First-principles data

1. Si3N4, recoiling Si atom, β-Si3N4 structure, bonded to 4 N, 182-atom cell at 0 K, kicked about 3° off [11-20], 25° from pointing at a bonded neighbour, on a line that passes 0.7 Å from the N atom 1.6 Å ahead: r2SCAN molecular dynamics peak kinetic energy of any non-PKA atom (11.9 eV recoil) 3.7 eV, peak kinetic energy of any non-PKA atom (17.2 eV recoil) 5.6 eV, peak kinetic energy of any non-PKA atom (20.6 eV recoil) 6.8 eV, peak kinetic energy of any non-PKA atom (24.8 eV recoil) 8.4 eV, peak kinetic energy of any non-PKA atom (29.7 eV recoil) 10.1 eV, peak kinetic energy of any non-PKA atom (35.7 eV recoil) 12.3 eV
2. Si (silicon) (space group Fd-3m), primary Si recoil, bonded to 4 Si, 144-atom cell at 0 K, kicked along [-0.33 -0.95 -1], 49° from pointing at a bonded neighbour, on a line that passes 0.9 Å from the Si atom 3.7 Å ahead: r2SCAN molecular dynamics peak kinetic energy of any non-PKA atom (6.91 eV recoil) 2.2 eV, peak kinetic energy of any non-PKA atom (8.29 eV recoil) 2.4 eV, peak kinetic energy of any non-PKA atom (9.95 eV recoil) 3.3 eV, peak kinetic energy of any non-PKA atom (10.9 eV recoil) 4.3 eV, peak kinetic energy of any non-PKA atom (11.9 eV recoil) 1.0 eV